Calculated properties

Compound & Symmetry & System & Method & Remark & E_vac − EF [eV] & experiment \\
\hline
RuNiSi4 & - & (101) film, about 13 Å thick ({111} on the underlying cubic axes), with Ge for the outermost Si & vdW-DF-cx & - & 4.60 & - \\
RuCoSi2(110) slab & P4/mmm & thickness t = 8.1 Å & DFT (PBEsol) & - & 4.79 & - \\
fcc Ca & Fm-3m & (110) surface, 13.5 Å film & PBE+D3(BJ) & - & 2.80 & Ca (Fm-3m): work function 2.87 eV (photoelectric) \\
NbMo5 & - & (100) film, about 8 Å thick ({111} on the underlying cubic axes), with Re for the outermost Mo & DFT (LDA) & - & 4.72 & - \\
CuCrTe2 & P-4m2 & sheet, thickness 1 layer & rev-vdW-DF2 & - & 4.80 & - \\
ordered W0.5Mo0.5STe & Cm & sheet, 2 layers thick & vdW-DF2 & doubtful & 3.47 & - \\
L12 ScIn3(111) slab & - & thickness t = 10.3 Å & DFT (LDA) & - & 4.34 & - \\
MnSb & - & (10-10) film, ca. 10 Å thick, outermost antimony exchanged for phosphorus & DFT (PBEsol) & - & 4.72 & - \\
Ir2B3(100) slab & C2/m & thickness t = 10.5 Å & DFT (r2SCAN) & - & 5.38 & - \\
TiTaC2(110) slab & P4/mmm & thickness t = 6.6 Å & DFT (PBE) & - & 3.65 & - \\
TiHfCN(11-20) slab & R3m & thickness t = 4.7 Å & DFT (PBE) & - & 3.49 & - \\
GeSSe & P3m1 & sheet, 3 layers & PBE+D3(BJ) & doubtful & 5.56 & - \\